At the DFT-PBEsol level, ScIn₂GaO₆ in R3 (-2% uniaxial strain along [1-100]) shows a CBM effective mass of 0.28 m_0.
At the DFT-PBE level, CdHgZn2S4 in P3m1 (at 8 GPa) shows a CBM effective mass of 0.13 m_0.
At the DFT-PBE level, CSiO₄ in Imm2 (at 7.5 GPa) shows a CBM effective mass of 0.67 m_0.
According to DFT (LDA), SrAl2ZrO6 in I-42m has a CBM effective mass of 1.22 m_0.
According to DFT (LDA), Ga₄P₃As in I4̄2m has a CBM effective mass of 0.35 m_0.
According to SCAN, MgAl2ZrO6 in P4/mmm (remark: doubtful) has a CBM effective mass of 0.71 m_0.
At the GLLB-SC level, a 2D form of Pt₄SeS₇ (+0.5% biaxial strain in its plane) shows a CBM effective mass of 0.75 m_0.
At the rSCAN level, CaBrCl in P2/m (+1.2% biaxial strain in the (001) plane) shows a CBM effective mass of 0.62 m_0.
At the PBE+D3 level, inverse spinel Mg₂SnO₄ in Imma (+1.5% shear strain between [010] and [001]) shows a CBM effective mass of 0.29 m_0.
At the LAK level, In5P4As in R3m shows a CBM effective mass of 0.08 m_0.
At the DFT-PBEsol level, Rb2CuBiCl6 in P-3m1 shows a CBM effective mass of 0.62 m_0.
According to r2SCAN+D4, BiSbSTe2 in R3m (+2% biaxial strain in the (0001) plane) has a CBM effective mass of 0.25 m_0.